According to r2SCAN, Cs3RbAg2Bi2 [Pm] has an average electron effective mass of 0.21 m₀.

According to rev-vdW-DF2, NaHSe [I4mm] has an average electron effective mass of 0.29 m₀.

According to PBEsol, AlGa₂N₃ [Imm2] (under biaxial strain of +2% in the (001) plane, other dimensions fixed) has an energy relative to the unstrained structure of 11.13 meV per atom and a direction-averaged in-plane stress σ_ip (positive for tension) of 7.864 GPa.

At the LDA level, Al3P2Sb [I-4m2] shows a min. optical phonon freq. at Γ (imag. as negative) of 83.35 1/cm.

At the LDA level, Sn₂Ge₃Si₃ [Cmm2] (remark: without LO-TO splitting) shows a highest Γ-point phonon frequency of 438 1/cm.

According to HSE06, In₅IrLa [P4/mmm] has a density of electronic states g(E) within roughly 0.2 eV on either side of the Fermi level of 0.317 states/eV per atom.

At the RPA@r²SCAN level, SiGe [P6̄m2] shows a formation energy from the elements of 0.02 eV atom⁻¹.

At the r2SCAN level, Sc2Co3Ir [R-3m] (remark: doubtful: a missing or small moment may come from starting with too little spin, or none) shows a D_calc of 9.147 g/cm3, an average nearest-neighbour interatomic distance of 2.570 Å, a unit cell dimension a of 4.830 Å, a unit-cell parameter c of 12.37 Å and an average nearest-neighbor distance around Co (CN = 6) of 2.440 Å.

According to PBE0-1/3, Sr₂SeH₂ [P3̄m1] has a mean atomic volume of 22.5 Å³/atom.

At the HISS level, AgHg2InSe4 [I-42m] (-3% biaxial strain in the (001) plane) shows a theoretical energy gap of 0.74 eV.

According to r2SCAN, Pt₂YB₂C [I4/mmm] has a bulk resistivity at room temperature of 48.5 μΩ·cm.

At the r²SCANh level, BiKFr₂H₂F₄ [I4/mmm] shows a mean atomic volume of 22.4 Å³/atom.

At the r²SCAN+D3(BJ)-ATM level, AlTlCu₂Te₄ [I4̄2m] shows a mean atomic volume of 28.9 Å³/atom.

At the r2SCAN level, Cs2MoOF5 [I4mm] (-1.2% biaxial strain in the (001) plane) shows a max. atomic spin moment m_s of 0.534 Bohr magnetons, an energy relative to the unstrained structure of 0.462 meV per atom and a direction-averaged in-plane stress σ_ip (positive for tension) of -0.302 GPa.

At the r2SCAN level, SrB₂PtO₆ [R3̄] ((112̄0) in-plane biaxial strain of +1%) (remark: without LO-TO splitting) shows a highest Γ-point phonon frequency of 1274 1/cm.

According to rSCAN, NiScAs [F4̄3m] ((001) in-plane biaxial strain of -0.5%) has a theoretical min. direct gap of 1.366 eV.

At the r2SCAN level, AlIn₃Sb₃As [Cm] shows a mean atomic volume of 31.8 Å³/atom.

At the r2SCAN level, K5AuCl4 [C2/m] shows a unit cell dimension a of 14.98 Å, a length of lattice vector b of 4.481 Å, a unit-cell parameter c of 11.07 Å, a D_calc of 2.747 g/cm3, an average nearest-neighbour interatomic distance of 3.143 Å and a β (conventional cell) of 119.7 degrees.

At the MACE-MPA-0 (machine-learned potential) level, LaBaNaBr₆ [P3] shows a min. optical phonon freq. at Γ (imag. as negative) of 51.68 1/cm.

At the PBEsol level, Zn₂La₂AsSbO₂ [P4mm] shows an elastic stiffness coefficient c44 of 26.59 GPa, a Poisson's ratio (Hill) of 0.285, a polycrystalline P-wave velocity of 4.175 km s⁻¹, a polycrystalline shear wave velocity of 2.291 km s⁻¹ and a θ_D from elastic constants of 282.5 K.

According to PBEsol, MoTiSi₂C₄ [P3m1] (pressure: 8 GPa) (remark: without LO-TO splitting) has a highest Γ-point phonon frequency of 797 1/cm.

According to rSCAN, ZrIrGe [P-6m2] has a density of electronic states g(E) within roughly 0.2 eV on either side of the Fermi level of 0.691 states/eV per atom and a Fermi-surface average of v_F of 3.969 10⁵ m/s.

According to DD-r²SCANH, Ga₂O₃ [Pbcn] (+2% axial strain in the [001] direction) has a theoretical min. direct gap of 5.421 eV. As measured, unstrained Ga2O3 (β, C2/m) has a smallest direct gap of 4.9 eV (ARPES).

At the OFR2 level, OsMn₂Si [Pmmm] ((100) in-plane biaxial strain of -1.2%) (remark: doubtful) shows a mean atomic volume of 11.9 Å³/atom.

At the PBEsol level, NbCa₂O₃ [C2/m] shows a θ_D from elastic constants of 586.7 K.

At the PBEsol level, PbCd5Se6 [R3] shows a θ_D from elastic constants of 136.1 K.

According to LDA, SnZrSSe₃ [P3m1] (pressure: 2 GPa) (remark: without LO-TO splitting) has a highest Γ-point phonon frequency of 306 1/cm.

At the PET-OMat-S (machine-learned potential) level, Mg₂AgBO₄ [I4̄2m] shows an elastic stiffness coefficient c44 of 67.53 GPa, a Poisson's ratio (Hill) of 0.326, a polycrystalline P-wave velocity of 6.739 km s⁻¹, a polycrystalline shear wave velocity of 3.423 km s⁻¹ and a θ_D from elastic constants of 516.6 K.

According to PBEsol, BeZn4Se3Te2 [Imm2] has a theoretical min. direct gap of 1.203 eV.

According to r2SCAN, B₂NP [Pmn2₁] (-2.25% uniaxial deformation along [010], cell otherwise fixed) has an energy relative to the unstrained structure of 8.962 meV per atom and a uniaxial stress σ (positive in tension) of -14.64 GPa.

According to r²SCANh, Zn₂Hg₅Te₇ [I4̄m2] has a theoretical energy gap of 0.43 eV.

According to GAM, NiRu₃Mo₂ [P6̄m2] has a density of electronic states g(E) within roughly 0.2 eV on either side of the Fermi level of 1.213 states/eV per atom, a spin polarization near the Fermi level of -20.95 % and a max. atomic spin moment m_s of 0.582 Bohr magnetons.